DFT results

Within AM05, MnTiF6 [R-3] is found to have a largest spin moment on one atom of 4.555 μB.

Within HISS, tetragonal calcium rhodium nitride CaRhN [P42/mmc, #131] is found to have a bulk modulus of 114 GPa.

Within r²SCAN, defect zinc blende Si3P4 is found to have a mean electron mass of 0.38 m_e.

tetragonal AlPS4 [I-4, #82] was studied in GGA-PBEsol, where its mean electron mass equals 0.73 m_e.

Within v2-sregTM, orthorhombic cadmium beryllium telluride CdBe3Te4 [Pmm2, #25] (remark: doubtful) is found to have a hole mass (harmonic mean over directions) of 0.373 m_e.

Measurements on Ga0.5Al0.5Sb (alloy, F-43m) find an electron mobility of 119 cm²/(V s) (film, 4.1e+17 carriers per cm³, 300 K, Hall mobility, n-type, Te-doped, in the dark). rhombohedral ordered Ga0.5Al0.5Sb [R3m, #160] (at 1 GPa) was studied in PBEsol on HSE06 bands + SOC, where its electron mobility at 300 K (mean over directions) equals 9015 cm²/(V s), its electron mobility at 300 K (in the basal plane) equals 10180 cm²/(V s), its electron mobility at 300 K (along c) equals 6685 cm²/(V s), its hole mobility at 300 K (mean over directions) equals 625.5 cm²/(V s), its hole mobility at 300 K (in the basal plane) equals 617.9 cm²/(V s) and its hole mobility at 300 K (along c) equals 640.6 cm²/(V s).

Within optB86b-vdW, Y2Rh4AlGa3 [Amm2] is found to have a density of states within about 0.2 eV of the Fermi level of 0.503 states/eV per atom.

Within GGA-PBEsol, trigonal Hf4Ga2CN [P-3m1, #164] is found to have a lowest optical phonon at the zone centre (negative if imaginary) of 55.68 cm⁻¹, a resistivity from phonons at 300 K (in the basal plane) of 24.12 μΩ cm, a resistivity from phonons at 300 K (along c) of 37.20 μΩ cm, an electron-phonon coupling constant λ of 0.423 and an electrons' mean free path at 300 K of 7.978 nm.

tetragonal indium gallium antimonide InGa5Sb6 [P-4m2, #115] was studied in PET-MAD-S 1.6 (machine-learned potential), where its bulk modulus equals 47 GPa.

When unstrained HfO2 (phase not stated) is measured, the thermal conductivity is 1.14 W/(m K) (298 to 698 K). Within PET-MAD-S 1.6 (machine-learned potential), polar orthorhombic HfO2 [Pca21, #29] (-3% uniaxial strain parallel to [001]) is found to have a mean lattice thermal conductivity at 300 K of 12.74 W/(m K) and a mean lattice thermal conductivity at 300 K with a single isotope of each element of 12.79 W/(m K).

WCo2 [Cmcm] was studied in MS-B86bl, where its density of states within about 0.2 eV of the Fermi level equals 0.999 states/eV per atom.

When SiO2 (amorphous, fused quartz) is measured, the refractive index is 1.47 (approximate). When SiO2 (α-quartz, P3121) is measured, the exciton binding energy is 0.6 eV (single crystal, approximate, absorption edge minus first exciton peak). Within HSE06+BSE, SiO2 [P21] is found to have a binding energy of the lowest direct exciton of 1.458 eV and a refractive index at 589 nm with excitons of 1.520.

cubic aluminum niobium oxide AlNbO4 [F-43m, #216] was studied in r²SCAN, where its volume equals 23.6 Å³/atom.

trigonal intermetallic PtPd2 [P-3m1, #164] (+2% isotropic strain within the (0001) plane) was studied in EAM (force field), where its lowest optical phonon at the zone centre (negative if imaginary) equals 70.93 cm⁻¹.

Within WC, monoclinic Cd2MgBeS2Se2 [Pm, #6] (remark: doubtful: it includes the strain energy of another functional's geometry) is found to have an energy of mixing from CdBeSSe and CdMgSSe in the Pmn21 structure of 14.41 meV/atom.

Mg2Cd2Zn2Se3S3 [P1] was studied in SevenNet-l3i5 (machine-learned potential), where its energy of formation equals -0.90 eV/atom.

Within GGA-PBEsol, orthorhombic AuCNS [Pnnm, #58] is found to have an energy of formation of 0.44 eV/atom.

Within GGA-PBEsol, CoNiTe2O2 [P4mm] (-2.4% biaxial strain in the (001) plane) (remark: doubtful) is found to have an energy relative to the unstrained cell of 13.20 meV/atom.

tetragonal intermetallic CaLa2Pt3 [P4/mmm, #123] was studied in HISS, where its computed band gap equals 0.00 eV.

InGaAlAs3 [P3m1] was studied in r²SCAN (remark: without LO-TO splitting), where its top optical phonon equals 365 cm-1.

Pb3Mg3Se5Te [P3m1] was studied in LDA, where its hole mass (harmonic mean over directions) equals 1.171 m_e.

Within r²SCAN, HfCuCd [P4/nmm] is found to have a density of 10.57 g/cm³, a mean distance to the nearest neighbour of 2.691 Å, a lattice constant a of 4.176 Å, a lattice constant c of 6.383 Å and a mean distance from the Cd site to its 9 nearest neighbours of 2.810 Å.

Within HSE, Mg4RhPd2Au [R-3m] (+2% uniaxial strain along [0001]) is found to have a computed band gap of 0.00 eV.

rhombohedral AlB4N5 [R3m, #160] (at 15 GPa) was studied in r²SCAN (remark: without LO-TO splitting), where its top optical phonon equals 1311 cm-1.

Within HSEsol+SOC, trigonal Ta2CB [P-3m1, #164] is found to have a density of states within about 0.2 eV of the Fermi level of 0.373 states/eV per atom.

Sc3Sn [P63/mmc] was studied in r²SCAN, where its volume equals 22.8 Å³/atom.

Within GGA-PBEsol, orthorhombic intermetallic Ti2Cr [Cmcm, #63] (+1.2% uniaxial strain parallel to [010]) (remark: without LO-TO splitting) is found to have a top optical phonon of 267 cm-1.

cubic ordered Mg0.25Zn1.75Si [P-43m, #215] was studied in HSE (remark: doubtful), where its density of states within about 0.4 eV of the Fermi level equals 0.153 states/eV per atom.

orthorhombic intermetallic Ca6Mg3AgAu2 [Cmmm, #65] was studied in GGA-PBEsol, where its density of states within about 0.4 eV of the Fermi level equals 0.727 states/eV per atom, its highest zone-centre vibration of the computed cell equals 195.4 cm⁻¹ and its energy of mixing from Ca2MgAu and Ca2MgAg in the P4/mmm structure equals -1.261 meV/atom.

Within r²SCAN, tetragonal copper mercury gallium sulfide CuHg2GaS4 [I-4, #82] is found to have a volume of 22.0 Å³/atom.

monoclinic Sr4GeTeI2 [P2/m, #10] was studied in r²SCAN, where its mean electron mass equals 0.37 m_e.

cubic sodium yttrium osmium hydride NaYOsH6 [F-43m, #216] was studied in GGA-PBEsol, where its energy of formation equals -0.55 eV/atom.